Computed values

crystal & space group & case & theory & remark & result \\
\hline
Ga6Te5Se & Cm & - & TASK & - & reciprocal of the direction-averaged inverse hole effective mass 0.458 m_0 \\
Ag$_4$Al$_3$GaS$_8$ & C2 & - & PBEsol & doubtful: it relaxed to a cell whose proportions differ from the given one's by over 8% & reciprocal of the direction-averaged inverse hole effective mass 0.595 m_0; energy of mixing ΔE$_{mix}$ (reference states: AgGaS$_2$ and AgAlS$_2$, both in space group I-42d) 0.685 meV per atom \\
FeNb2S6 & Cm & - & BEEF-vdW & doubtful & reciprocal of the direction-averaged inverse hole effective mass 2.319 m_0 \\
Mg$_4$Zn$_3$CdS$_8$ & P1 & - & r2SCAN & - & reciprocal of the direction-averaged inverse hole effective mass 0.590 m_0; energy of mixing ΔE$_{mix}$ (reference states: MgCdS$_2$ and MgZnS$_2$, both in space group Cm) 3.024 meV per atom \\
HfSnS$_4$ & C2/c & nanosheet, 1 layer thick & HLE17 & - & reciprocal of the direction-averaged inverse hole effective mass 0.570 m_0 \\
Mg$_2$Cd$_3$Se$_2$Te$_3$ & Cm & - & PBEsol & doubtful & reciprocal of the direction-averaged inverse hole effective mass 0.506 m_0 \\
NaSnF$_2$Br & P2$_1$/m & - & TASK & - & reciprocal of the direction-averaged inverse hole effective mass 1.610 m_0 \\
Ba$_4$SbTe$_2$Cl & I4/mmm & - & LDA & - & reciprocal of the direction-averaged inverse hole effective mass 0.331 m_0 \\
HgGaTeI & P3m1 & - & mBEEF & - & reciprocal of the direction-averaged inverse hole effective mass 0.387 m_0 \\
B4AsP3 & P-43m & - & LAK & - & reciprocal of the direction-averaged inverse hole effective mass 0.261 m_0; median photon energy hν for optical transitions 6.570 eV; energy of mixing ΔE$_{mix}$ (reference states: BP and BAs, both in space group F-43m) 15.58 meV per atom \\
Ba$_2$SrZn$_3$O$_6$ & C2 & - & r2SCAN & - & reciprocal of the direction-averaged inverse hole effective mass 2.250 m_0; VRH shear modulus G 35.93 GPa; Young's modulus (Voigt–Reuss–Hill average) 95.68 GPa; energy of mixing ΔE$_{mix}$ (reference states: BaZnO$_2$ and SrZnO$_2$, both in space group P3121) 1.793 meV per atom; ν$_{VRH}$ 0.332; longitudinal sound velocity v$_l$ (polycrystalline) 5.051 km s⁻¹ \\
MgVI$_4$ & P2/m & nanosheet, 2-layer & r2SCAN+D3(BJ) & - & reciprocal of the direction-averaged inverse hole effective mass 2.530 m_0; largest atomic spin magnetic moment 2.796 μB \\
Sn$_2$InSbSe$_5$ & Cmc2$_1$ & - & LDA & - & reciprocal of the direction-averaged inverse hole effective mass 0.403 m_0 \\
In4Se3S & P2/m & sheet, 1 layer & vdW-DF2 & - & reciprocal of the direction-averaged inverse hole effective mass 3.147 m_0 \\
Ge$_3$ZnO$_4$ & Pm & - & r2SCAN+rVV10 & - & reciprocal of the direction-averaged inverse hole effective mass 0.633 m_0; ω$_{max}$(Γ) of the simulation cell 660.9 1/cm \\
NaLiB$_{12}$C$_2$ & Pm & - & HSE12s & - & reciprocal of the direction-averaged inverse hole effective mass 0.430 m_0; energy of mixing ΔE$_{mix}$ (reference states: LiB$_6$C and NaB$_6$C, both in space group Amm2) 0.558 meV per atom \\
Ca$_4$H$_2$F$_2$Br$_3$Cl & Fmm2 & - & rVV10 & - & reciprocal of the direction-averaged inverse hole effective mass 1.464 m_0; VRH shear modulus G 20.32 GPa; Young's modulus (Voigt–Reuss–Hill average) 50.36 GPa; ω$_{max}$(Γ) of the simulation cell 1004 1/cm; energy of mixing ΔE$_{mix}$ (reference states: Ca$_2$HFBr$_2$ and Ca$_2$HFCl$_2$, both in space group P-4m2) 5.695 meV per atom; ν$_{VRH}$ 0.239 \\
KLi$_2$SbSe$_4$ & I-42m & - & PBEsol & - & reciprocal of the direction-averaged inverse hole effective mass 1.062 m_0; VRH shear modulus G 11.58 GPa; Young's modulus (Voigt–Reuss–Hill average) 29.80 GPa; second-order elastic constant C$_{11}$ 45.63 GPa; second-order elastic constant C$_{12}$ 23.35 GPa \\
Ti$_4$Pt$_4$AlInSb$_2$ & I-4 & - & r2SCAN & - & reciprocal of the direction-averaged inverse hole effective mass 0.851 m_0; median photon energy hν for optical transitions 2.685 eV; energy of mixing ΔE$_{mix}$ (reference states: Ti$_2$Pt$_2$InSb and Ti$_2$Pt$_2$AlSb, both in space group I-42d) -1.701 meV per atom \\
Sr$_4$P$_2$ClBr & P2/m & - & PBEsol & doubtful & reciprocal of the direction-averaged inverse hole effective mass 0.714 m_0 \\
Ba$_3$La$_3$AsP$_2$Se$_3$ & Cm & - & PBEsol & - & reciprocal of the direction-averaged inverse hole effective mass 0.516 m_0; VRH shear modulus G 31.29 GPa; Young's modulus (Voigt–Reuss–Hill average) 78.74 GPa; ω$_{max}$(Γ) of the simulation cell 221.2 1/cm; energy of mixing ΔE$_{mix}$ (reference states: BaLaPSe and BaLaAsSe, both in space group R3m) 0.642 meV per atom; ν$_{VRH}$ 0.258 \\
AsNbO$_4$ & P-1 & nanosheet, 1 layer thick & r2SCAN+D3(BJ)-ATM & - & reciprocal of the direction-averaged inverse hole effective mass 1.934 m_0 \\
SrMg$_2$Sb$_2$O$_8$ & P-3 & - & PBEsol & doubtful & reciprocal of the direction-averaged inverse hole effective mass 6.123 m_0 \\
YLuCl$_2$Br$_4$ & C2 & - & r2SCAN+D3(BJ) & - & reciprocal of the direction-averaged inverse hole effective mass 1.391 m_0; VRH shear modulus G 6.44 GPa; Young's modulus (Voigt–Reuss–Hill average) 16.32 GPa; energy of mixing ΔE$_{mix}$ (reference states: YClBr$_2$ and LuClBr$_2$, both in space group C2/m) 0.148 meV per atom; ν$_{VRH}$ 0.268 \\